{"formula": "Ir(111) covered by a quarter monolayer of fcc-hollow O in a (2×2) structure", "case": "band of the C-C stretch of CH bonded to two C and Pt (mixed with the scissor of CH2 bonded to C and Ir; the lower in wavenumber of 2 such; one mode per cell) at the reacting site after the step Pt(MeCp)Me3 → C9H15Pt* + H* (Pt(MeCp)Me3 dissociates at a C-H bond of the ring's methyl), 1.0 nm² surface cell", "xc": "r2SCAN+rVV10", "remark": "the product may have lower forms", "average bond length for the stretching mode [Å]": 1.408, "longitudinal interatomic force constant (Cartesian IFC) of the bond [eV/Å²]": 31.0, "contrib. of named motion to band [%]": 56}
{"formula": "(111) surface of MgO, hydroxylated with 13.1 bridging OH per nm²", "case": "band of the O-H stretch of OH bonded to three Mg (2 modes per cell) at the reacting site after the step O-H* + Hf(NMe2)4 → O-Hf(NMe2)3* + HNMe2, 0.9 nm² surface cell", "xc": "rev-vdW-DF2", "remark": "the product may have lower forms", "average bond length for the stretching mode [Å]": 0.967}
{"formula": "hydroxylated (-111) face of monoclinic-phase HfO2 with singly coordinated OH at 2.3 nm⁻² and bridging OH at 2.3 nm⁻²", "case": "band of the Hf-O stretch of OH bonded to two Hf (one mode per cell) at the reacting site after the step O-MoF5* + H2O → O-MoF4(OH)* + HF (earlier: MoF6 binds at O-H and loses F as HF), 1.3 nm² surface cell", "xc": "DFT-PBEsol", "remark": "other bonds also changed, which the equation doesn't show; the product may have lower forms", "average bond length for the stretching mode [Å]": 2.100}
{"formula": "α-cristobalite SiO2(101) with 4.9 single silanols per nm²", "case": "band of the O-H stretch of weakly hydrogen-bonded OH bonded to Si (mixed with the O-H stretch of hydrogen-bonded OH bonded to Hf; one mode per cell) at the reacting site after the step O-HfBr3* + H2O → O-HfBr2(OH)* + HBr (earlier: HfBr4 binds at O-H and loses Br as HBr), 1.6 nm² cell", "xc": "DFT-PBEsol", "remark": "the product may have lower forms", "average bond length for the stretching mode [Å]": 0.988}
{"formula": "clean (0001) surface of ruthenium", "case": "band of the Ru-Ti stretch of Ti bonded to three Cl and Ru (mixed with the Ti-Cl stretch of Cl bonded to two Ru and Ti; one mode per cell) at the reacting site after the step TiCl4 → TiCl3* + Cl*, 1.0 nm² surface cell", "xc": "r2SCAN+rVV10", "remark": "the product may have lower forms", "average bond length for the stretching mode [Å]": 2.195, "longitudinal interatomic force constant (Cartesian IFC) of the bond [eV/Å²]": 8.5, "contrib. of named motion to band [%]": 45}
{"formula": "a-InGaZnO4 (6.9 OH/nm²)", "case": "band of the symmetric C-H stretch of CH3 bonded to C (3 modes per cell) at the reacting site before the step O-H* + O-SiH2(NHtBu)* → (O)2SiH2* + tBuNH2 (earlier: SiH2(NHtBu)2 binds at O-H and loses NHtBu as tBuNH2), 1.2 nm² surface cell", "xc": "r2SCAN+rVV10", "remark": "one small patch, and a learned potential made the glass", "average bond length for the stretching mode [Å]": 1.095, "longitudinal interatomic force constant (Cartesian IFC) of the bond [eV/Å²]": 29.3}
{"formula": "zinc-blende ZnS(110) with 1 ML of H2S (one per surface Zn), one-third dissociated into SH and H", "case": "band of the S-H stretch of hydrogen-bonded SH2 bonded to Zn (the lower in wavenumber of 2 such; one mode per cell) at the reacting site before the step S-H* + HfCl4 → S-HfCl3* + HCl, 1.2 nm² surface cell", "xc": "rev-vdW-DF2", "average bond length for the stretching mode [Å]": 1.404}
{"formula": "clean (111) surface of aluminum", "case": "band of the antisymmetric Si-C stretch of CH3 bonded to Si (mixed with the rock of CH3 bonded to Si; 2 modes per cell) at the reacting site before the step SiMe3* → SiMe2* + Me* (earlier: SiMe3(NMe2) dissociates at its bond to NMe2), 1.1 nm² surface cell", "xc": "rev-vdW-DF2", "average bond length for the stretching mode [Å]": 1.899}
{"formula": "NH2/NH-terminated β-Si3N4(0001) (6.0 NH2 nm⁻², 6.0 NH nm⁻²)", "case": "band of the antisymmetric C-H stretch of CH3 bonded to N (the higher in wavenumber of 2 such; one mode per cell) at the reacting site before the step N-Hf(NH2)(NEtMe)2* + NH3 → N-Hf(NH2)2(NEtMe)* + HNEtMe (earlier: Hf(NEtMe)4 binds at N-H and loses NEtMe as HNEtMe, then NH3 replaces the grafted group's NEtMe with NH2, releasing HNEtMe), 1.5 nm² surface cell", "xc": "r2SCAN+rVV10", "average bond length for the stretching mode [Å]": 1.095, "longitudinal interatomic force constant (Cartesian IFC) of the bond [eV/Å²]": 29.2}
{"formula": "W(110)-(2×1)-O surface, 0.5 ML O in threefold hollows", "case": "band of the antisymmetric W-O stretch of O bonded to Si and three W (the higher in wavenumber of 2 such; one mode per cell) at the reacting site after the step SiMe3(NMe2) → SiMe3* + NMe2*, 1.1 nm² surface cell", "xc": "rev-vdW-DF2", "remark": "the product may have lower forms", "average bond length for the stretching mode [Å]": 2.146}
{"formula": "bare Rh(111)", "case": "band of the symmetric B-F stretch of F bonded to B (one mode per cell) at the reacting site before the step F* + BF2* → BF3 (earlier: BF3 dissociates at its bond to F), 1.0 nm² cell", "xc": "rev-vdW-DF2", "average bond length for the stretching mode [Å]": 1.355}
{"formula": "hydroxylated hexagonal La2O3(0001), with 10.0 OH per nm²", "case": "band of the Hf-O stretch of O bonded to Hf and three La (mixed with the skeletal bend at La bonded to eight O; one mode per cell) at the reacting site after the step O-HfCl3* + H2O → O-HfCl2(OH)* + HCl (earlier: HfCl4 binds at O-H and loses Cl as HCl), 1.2 nm² cell", "xc": "r2SCAN+rVV10", "remark": "one of several forms of this termination; the product may have lower forms", "average bond length for the stretching mode [Å]": 1.962, "longitudinal interatomic force constant (Cartesian IFC) of the bond [eV/Å²]": 15.2, "contrib. of named motion to band [%]": 37}
{"formula": "bare Mo(110)", "case": "band of the O-C stretch of CH3 bonded to O (one mode per cell) at the reacting site before the step OMe* → H2C=O* + H* (earlier: OMe is adsorbed alone), 1.1 nm² cell", "xc": "DFT-PBEsol", "average bond length for the stretching mode [Å]": 1.436}
{"formula": "Si0.5Ge0.5(100), with OH on each dimer's Si and H on its Ge, on alternate sides of the row", "case": "band of the Ge-H stretch of GeH bonded to three Si (one mode per cell) at the reacting site after the step O-H* + MoO2Cl2 → O-MoO2Cl* + HCl, 1.2 nm² cell", "xc": "rev-vdW-DF2", "remark": "one random arrangement of the alloy; the product may have lower forms", "average bond length for the stretching mode [Å]": 1.549}
{"formula": "wurtzite-phase ZnO(10-10), clean", "case": "band of the Zn-O stretch of O bonded to Mo and Zn (mixed with the Zn-O stretch of O bonded to Mo and three Zn; one mode per cell) at the reacting site after the step MoO2Cl2 → MoO2Cl* + Cl*, 1.3 nm² surface cell", "xc": "r2SCAN+rVV10", "remark": "the product may have lower forms", "average bond length for the stretching mode [Å]": 1.992, "longitudinal interatomic force constant (Cartesian IFC) of the bond [eV/Å²]": 3.4, "contrib. of named motion to band [%]": 49}
{"formula": "(2×1) reconstruction of clean Ge(001)", "case": "band of the Ge-Si stretch of SiH2 bonded to C and Ge (one mode per cell) at the reacting site after the step SiH3CH3(g) → SiH2CH3* + H* (at the two atoms of one dimer (bare Ge and bare Ge)), 2.6 nm² surface cell", "xc": "DFT-PBEsol", "remark": "the product may have lower forms", "average bond length for the stretching mode [Å]": 2.384}
{"formula": "AlN(10-10) surface with each top-layer Al capped by one OH and each top-layer N by one H", "case": "band of the O-H stretch of OH bonded to Al (one mode per cell) at the reacting site after the step O-H* + HfCl4 → O-HfCl3* + HCl, 0.9 nm² surface cell", "xc": "rev-vdW-DF2", "remark": "the product may have lower forms", "average bond length for the stretching mode [Å]": 0.971}
{"formula": "otherwise H-passivated (110) surface of Si", "case": "band of the Ge-P stretch of PH2 bonded to Ge (one mode per cell) at the reacting site after the step PH3(g) → PH2* + H* (at two bonded surface atoms (bare Ge and bare Ge)), 1.3 nm² surface cell", "xc": "rev-vdW-DF2", "remark": "the product may have lower forms", "average bond length for the stretching mode [Å]": 2.367}
{"formula": "hydroxylated α-Al2O3(0001) (15.3 bridging OH/nm²)", "case": "band of the C-C stretch of CH3 bonded to C (mixed with the C-C stretch of C bonded to three C and Ru; skeletal bend at Ru bonded to six C and O; the lower in wavenumber of 2 such; one mode per cell) at the reacting site after the step Ru(dmbd)(CO)3 → Ru(dmbd)(CO)2* + CO (dmbd = 2,3-dimethylbutadiene), 1.4 nm² surface cell", "xc": "r2SCAN+rVV10", "remark": "the product may have lower forms", "average bond length for the stretching mode [Å]": 1.499, "longitudinal interatomic force constant (Cartesian IFC) of the bond [eV/Å²]": 20.6, "contrib. of named motion to band [%]": 38}
{"formula": "bare (110) facet of InP", "case": "band of the antisymmetric C-H stretch of CH3 bonded to Si (6 modes per cell) at the reacting site after the step SiMe3(NMe2) → SiMe3* + NMe2*, 1.5 nm² surface cell", "xc": "DFT-PBEsol", "remark": "the product may have lower forms", "average bond length for the stretching mode [Å]": 1.104}
{"formula": "clean (111) surface of copper", "case": "band of the symmetric Cu-O stretch of O bonded to three Cu (one mode per cell) at the reacting site after the step MoO2Cl2 → MoOCl2* + O*, 0.9 nm² surface cell", "xc": "DFT-PBEsol", "remark": "the product may have lower forms", "average bond length for the stretching mode [Å]": 1.869}